Crystal  Space group  Method  Mean imaginary part of the interband dielectric function from 800 to 2500 nm
hexagonal IrNb3S6  P6_322  r²SCAN  13
Pd5CuSb  P4/mmm  r²SCAN  30
tetragonal BaIr2B2  I4/mmm  r²SCAN  11
Cr2TeSe2  Immm  r²SCAN  14
tetragonal La2Ni4PdP3  P-4m2  r²SCAN  23
tetragonal Hf4ZnGa10Al  P4mm  r²SCAN  29
orthorhombic Y2Ga2GeSi  Amm2  r²SCAN  34
hexagonal TiTa2AlC2  P6_3/mmc  r²SCAN  21
trigonal Au7Zn2  P-3m1  r²SCAN  21
Zr3Co2Ru  Cmmm  r²SCAN  21
Ti5VC5  C2/m  r²SCAN  28
tetragonal InGa2Te4  I-42m  r²SCAN+rVV10  4.0
tetragonal U2Co2Sn  P4/mbm  r²SCAN  46
Mg3Cu4Ge4  Immm  r²SCAN  31
trigonal CaTiPt2Ga2  P-3m1  r²SCAN  18
NiPdRhS4  Imma  r²SCAN  26
YAu2Si  Pnma  r²SCAN  22
Sr2Ga7Al  P-4m2  r²SCAN  22
Li2Rh3B2  Pbam  r²SCAN  24
Ta2TeS3  Imm2  r²SCAN+rVV10  7.9
ScHf3Ir4  Pmmm  r²SCAN  22
V3Mn4Co  P4/mmm  r²SCAN  36
Sc5Ni9Si7  P-6  r²SCAN  37
hexagonal Sc6CoGa2  P-62m  r²SCAN  26
ScNiSb  P63/mmc  r²SCAN  24
Ti3TaMn  C2/m  r²SCAN  41
Sc6HfS8  Fm-3m  r²SCAN  10
tetragonal CaLa2Sb2  P4/mbm  r²SCAN+rVV10  14
In2BiSe  I41/amd  r²SCAN+rVV10  20
tetragonal Sc6CoRu  I4/mmm  r²SCAN  28
orthorhombic Y3SnTe2  Immm  r²SCAN+rVV10  3.8
Ni9Zn2Ga  P4/mmm  r²SCAN  53